{"formula": "Bi2CuS5Sb", "sg": "Cmc21, orthorhombic", "xc": "r2SCAN shifted to the HSE06 gap + SOC", "theoretical absorption threshold measured from the band-gap energy [eV]": 0.15, "photon energy hν at the 10 per micron onset of direct absorption [eV]": 1.67, "α_dir(589 nm) [per μm]": 29, "ideal solar cell efficiency η (thickness L = 0.5 μm, direct absorption) [%]": 25.6}
{"formula": "SrAg2BS4", "sg": "I-42m", "xc": "r²SCAN", "cell volume per atom [Å3/atom]": 19.5}